{"formula": "ScAg2", "sg": "I4/mmm, #139", "xc": "r2SCAN", "computed bandgap [eV]": 0.00}
{"formula": "2H-silicon carbide", "xc": "PW91", "computed maximum gap around the Fermi energy [eV]": 2.315, "computed ε(lowest unoccupied) − ε(highest occupied) [eV]": 2.315, "measured": "band gap 3.3 eV (2H, 298 K, indirect, approximate)"}
{"formula": "ordered AlAs0.5P0.5(11-20) surface", "sg": "P3m1, #156", "case": "11.9 Å thick layer", "xc": "PBEsol", "computed lowest direct band-gap energy E_dir [eV]": 1.554}
{"formula": "ordered CdSe0.5Te0.5", "sg": "P3m1, #156", "xc": "LAK", "computed lowest direct band-gap energy E_dir [eV]": 0.870}